DFT results

Compound, Space group, System, Method, Remark, Quadrupole coupling constant eQV_zz/h for titanium-47 [MHz]
wurtzite AlN, P6₃mc, "Ca dopant on an Al site adjacent to a Ti dopant on an Al site (Ca_{Al}–Ti_{Al}), charge +1, spin 1/2, about C1 symmetry, nucleus: Ti with 4 N at 1.85 to 1.93 Å, part of the defect, 4.76 Å from the atom with the most spin", PBEsol on HSE06 geometries, "not checked against measurements; the sign means little, as η is near 1", -19.2
anatase TiO₂, -, "vanadium dopant on a Ti site, charge +2, spin 1/2, about C1 symmetry, nucleus: Ti with 6 O at 1.84 to 2.07 Å, 2.07 Å from the atom with the most spin", r2SCAN on HSE06 geometries, "not checked against measurements; a lower, rearranged state exists", 20.4
monoclinic ZrO₂, P2₁/c, "Ti dopant on a Zr site adjacent to an O interstitial (Ti_{Zr}–Oᵢ), charge +1, spin 1/2, about C1 symmetry, nucleus: Ti with 7 O at 1.87 to 2.35 Å, part of the defect, 2.98 Å from the atom with the most spin", PBEsol on HSE06 geometries, not checked against measurements, 16.2
bixbyite In₂O₃, Ia-3, "N dopant on an O site adjacent to a Ti dopant on an In site (N_{O}–Ti_{In}), charge +3, spin 1/2, on the In site with 6 O at a mean 2.19 Å, about C1 symmetry, nucleus: Ti with 5 O at 1.94 to 2.00 Å and 1 N at 1.97 Å, part of the defect, 1.97 Å from the atom with the most spin", DD-PBE0 on HSE06 geometries, not checked against measurements, 45.3
monoclinic HfO₂, P2₁/c, "In dopant on a Hf site adjacent to a Ti dopant on a Hf site (In_{Hf}–Ti_{Hf}), charge 0, spin 1/2, about C1 symmetry, nucleus: Ti with 7 O at 1.89 to 2.27 Å, part of the defect, 2.05 Å from the atom with the most spin", PBEsol on HSE06 geometries, "not checked against measurements; a lower, rearranged state exists", 12.3
HfZrO4, Pc, "Mg on Hf's site next to Ti on Hf's site, polar orthorhombic phase, Hf and Zr in alternate (001) planes, charge -1, spin 1/2, about C1 symmetry, nucleus: Ti with 7 O at 1.78 to 2.57 Å, part of the defect, 3.8 Å from the atom with the most spin", PBEsol on HSE06 geometries, not checked against measurements; this charge is never the stable one, -32.0
β-Ga₂O₃, -, "Ge dopant on a Ga site adjacent to a Ti dopant on a Ga site (Ge_{Ga}–Ti_{Ga}), charge +1, spin 1/2, on the Ga site with 4 O at a mean 1.84 Å and the Ga site with 6 O at a mean 2.00 Å, about C1 symmetry, nucleus: Ti with 6 O at 1.96 to 2.13 Å, part of the defect and with the most spin", DD-PBE0 on HSE06 geometries, not checked against measurements, 34.2